According to r2SCAN+rVV10, BaZnOS (010) with a RbHoS₂ (101̄4) overlayer has a work of separation of 0.54 J/m², a shortest distance across of 2.84 Å and an interface dipole of -0.82 eV. At the r2SCAN+rVV10 level, monolayer SnSe₂ on a NiSi₂ (110) electrode shows a unrelaxed work of separation of 0.469 J/m², a spacing of 2.892 Å, a work function of the contact of 4.836 eV and a change of vacuum level on adding the sheet of 0.347 eV. According to r2SCAN+rVV10 with HSE06 band edges, Hf₃AlN (001)/CdCl₂ (0001) (remark: this method failed a lab check: a barrier's change between two metals on one substrate) has an electron barrier of 0.70 eV and a hole barrier of 4.16 eV. At the r2SCAN+rVV10 level, the interface between Ti (0001) and Al-terminated V₂AlC (0001) (211 MAX structure) shows a spacing of 2.29 Å. According to dielectric-dependent hybrid r2SCAN, copper gallium telluride (No. 122) has a calculated band gap with spin-orbit coupling of 1.16 eV. Experiment gives it a band gap of 1.23 eV (chalcopyrite). According to r2SCAN, NiGe on GaSb(001) has an interface energy of 0.85 J/m². At the r2SCAN+rVV10 with HSE06 band edges level, the NaMgF₃ (001)/trigonal SiO₂ (101̄0) interface shows a valence offset (film less substrate) of -1.26 eV and a conduction offset (film less substrate) of 0.48 eV. At the r2SCAN level, a dilute alloy of W in Cu shows a slope of the stacking-fault energy of -0.229 mJ/m² per at.%, a stacking-fault energy of the pure metal of 51.074 mJ/m² and a volume added per dissolved atom of 5.811 Å³. According to a dielectric-dependent hybrid with spin–orbit coupling, β-Al1.25In0.25Ga0.5O3/β-Al0.5Ga1.5O3 on β-Al0.5Ga1.5O3(010) has an electron barrier from the first layer into the second of -0.252 eV, a calculated first layer's gap of 6.022 eV and a calculated second layer's gap of 5.583 eV. At the r2SCAN+rVV10 level, Ca₄Bi₂O (001) with a BaSiF₆ (112̄0) overlayer shows a work of separation of 0.35 J/m², a shortest distance across of 2.49 Å and an interface dipole of -0.94 eV. According to r2SCAN with HSE06 band edges, TiCu on CdS(0001) (remark: this method failed its lab check) has an electron barrier of -0.22 eV and a hole barrier of 2.38 eV. According to HSE06 with spin–orbit coupling, the interface of InₓGa₁₋ₓSb (x = 0.125) with Zn₀.₆₂₅Cd₀.₃₇₅S₀.₂₅Te₀.₇₅ grown on GaSb(110) (remark: this method failed a lab check: barrier for electrons) has an electron barrier from the first layer into the second of 0.019 eV.